First-principles data

DD-PBE0 on HSE06 geometries predicts that Ti_Hf-Si_Hf in zircon-type HfSiO4 (charge +1, spin 1/2, about C1 symmetry, nucleus: Si with 5 O at 1.72 to 1.85 Å and 1 Si at 2.53 Å, part of the defect, 3.05 Å from the atom with the most spin) has a net spin on the atom (in its Voronoi cell) of -0.002 electrons. ωB97X-D3(BJ) predicts that the reactant complex (RC) of the protolysis Ta(OH)Cl4(g) + H2O(g) → Ta(OH)2Cl3(g) + HCl(g) (S = 0) has an entropy at 298 K and 1 bar relative to the separated reactants of -134.2 J/(mol K) and a total Hirshfeld charge on the first reactant's atoms of -0.23 e. r2SCAN meta-GGA predicts that an O atom (neighbours Ga at 1.86 Å (which has 4 O), Ga at 1.89 Å (3 O), In at 2.13 Å (6 O); 2.42 Å from the defect) at an O vacancy holding one H (charge -1; as H on metal; the missing O was bonded to 1 In and 2 Ga; nearest metals Ga at 1.4 Å, Ga at 1.6 Å, In at 2.4 Å, Ga at 2.9 Å and Ga at 3.4 Å) in a-In-Ga-O (cation ratio In:Ga = 1:5) (remark: such values missed their lab check; a learned potential made the glass; metals trap two of the electrons, and in HSE06 such forms are almost never as stable as charge +1) has a quadrupole coupling C_Q of ¹⁷O of -5.29 MHz and a field-gradient asymmetry η of 0.67. ωB97M-V//ωB97X-D3(BJ) gives the reactant complex of the gas-phase ligand exchange WO2Cl2 + Ga(CH3)3 → WO2(CH3)Cl + Ga(CH3)2Cl (singlet) (remark: not checked against measurements) an enthalpy at 298 K relative to the separated reactants of -20.6 kJ/mol. HISS predicts that near-interface N_O in an a-SiO2/a-InGaZnO4 stack (site in the amorphous InGaZnO4 film, 3.0 Å off interface 1, bonds to 1 gallium, 1 indium and 2 zinc) (remark: one site in one model; a metastable level in HSE06; the glass itself may hold the carrier; includes a wider rearrangement of the stack; not converged with the cell's size; its depth differs with its charge; the same calculation in HSE06 missed its lab check) has a transition level above valence band of amorphous InGaZnO4 (+1/0) of 3.03 eV. DD-r2SCAN predicts that the Cr_Si defect in sinoite (Si2N2O) (total magnetization (μB): 1 for q = +1, 2 for q = 0) (remark: such barriers missed their lab check, and real ones can be far lower) has a classical capture barrier from the configuration-coordinate curves (hole capture at charge 0) of 0.04 eV and a Marcus capture barrier (hole capture at charge 0) of 0.02 eV. LAK on r2SCAN geometries predicts that an O atom (bonded to 4 In; 3.15 Å from the defect) at an O vacancy holding one H (charge -1; as H on metal; the missing O was bonded to 3 In; nearest metals In at 1.8 Å, In at 2.1 Å, In at 2.7 Å, In at 3.5 Å and In at 3.6 Å) in a-In-Zn-O (cation ratio In:Zn = 2:1) (remark: such values missed their lab check; a learned potential made the glass; it may ionize in a larger cell; metals trap two of the electrons, and in HSE06 such forms are almost never as stable as charge +1) has a quadrupole coupling C_Q of ¹⁷O of 3.14 MHz. RPBE//r2SCAN+rVV10 gives the etch step (*Si)3SiBr + H2O(g) → (*Si)2SiBr(OH) + *SiH (H2O breaking the Si-Si back bond) on Si(111), with one Br on each top Si atom (1.15 nm² cell) (remark: r2SCAN+rVV10 missed its lab check on barriers; a higher saddle may lie on the way) an activation barrier (from the adsorbed state) of 3.23 eV. RPBE ΔSCF on r2SCAN+rVV10 geometries predicts that an N atom (in H3N2; bonded to H and N, and to 2 Ni of the surface) of the adsorbed product of the step N2H4 → NHNH2* + H* (N2H4 dissociates at a bond to H) on clean (111) surface of nickel (1.20 nm⁻² coverage) (remark: not checked against measurements; the product may have lower forms) has a core-level N 1s binding-energy shift (relative to N bonded to 2 H and N in gaseous N2H4, after adding the adsorbate-free surface's work function) of -2.07 eV. rev-vdW-DF2 predicts that bilayer WS2 (0° twist, sliding from AbA BcB to AbA CaC) (anion sites in capitals, lowest plane first, at a biaxial strain of +1%) (remark: not checked against measurements) has a peak interlayer shear stress of 493 MPa. r2SCAN meta-GGA gives H_i-Si_In in CuAu-type GaInAs2 (In and Ga in alternate (001) planes (the real alloy is mostly random), charge 0, Cs symmetry, atom: the defect's H, with 1 Si as neighbours) a single-atom (Einstein) wavenumber (stiffest axis, with all other atoms held) of 1905 cm-1, a single-atom (Einstein) wavenumber (middle axis, with all other atoms held) of 888 cm-1 and a single-atom (Einstein) wavenumber (softest axis, with all other atoms held) of 811 cm-1. PBEsol ΔSCF on r2SCAN+rVV10 geometries predicts that an O atom (in ClMoO2; bonded to Mo, and to Y of the surface) of reacted MoO2Cl2 (split into ClMoO2 (on O and Y) and Cl (on Y)) on surface-hydroxylated bixbyite-structured Y2O3(111) bearing 3.1 bridge-bonded OH per nm² (0.52 nm⁻² coverage) (remark: not checked against measurements; other products may be lower) has a core-level O 1s binding-energy shift (relative to O bonded to Mo in gaseous MoO2Cl2) of -4.24 eV. PBEsol ΔSCF on r2SCAN+rVV10 geometries predicts that a C atom (in C8H21N2Sn; bonded to 3 C and Sn) of the adsorbed product of the step O-H* + Sn(tBu)(NMe2)3 → O-Sn(tBu)(NMe2)2* + HNMe2 on hydroxylated wurtzite ZnO(0001), with 5.6 bridging OH per nm² (coverage 0.92 per nm²) (remark: its lab check passed, but had no case like this; the slab has an unscreened polarization field; the slab's own field lowers the top's lines by roughly 0.2 eV against the substrate's; the product may have lower forms) has a core-level C 1s binding energy (from the vacuum level of the adsorbate-free surface, calibrated to one measured line) of 288.09 eV. r2SCAN+rVV10 gives Li+Hf co-substituted GaN in the zinc blende structure (cation site fractions: Li 8.33%, Hf 16.7%) (relaxed lattice parameters and positions (zero stress), one Ga36Hf8Li4N48 SQS, no configurational averaging) an effective coordination number of Ga of 3.9, a mean bond length of Ga of 1.950 Å, an effective coordination number of Li of 3.8, a mean bond length of Li of 2.044 Å, an effective coordination number of Hf of 3.9 and a mean bond length of Hf of 2.036 Å. r2SCAN+rVV10 predicts that an individual Au adatom on Al(111) at +3% (tensile) in-plane biaxial strain has a distance to the nearest Al atom (at the easiest hop's saddle) of 2.42 Å, a height above the clean surface's outermost atom (at the easiest hop's saddle) of 1.58 Å, a Bader charge (at the easiest hop's saddle) of -1.67 e and a magnitude of its Hirshfeld spin moment (at the easiest hop's saddle) of 0.00 μB. HSE06 hybrid DFT predicts that C on N's site with added H near the interface of Al2O3 on GaN(0001) (interface 1 (Al2O3 on Ga-polar GaN(0001)), 1.5 Å into the GaN) (remark: one site in one model; a metastable level; includes a wider rearrangement of the stack; its depth differs with its charge; this method missed its lab check) has a transition level above valence band of GaN (+4/+3) of 0.63 eV and a transition level above valence band of GaN (+3/+2) of 0.98 eV.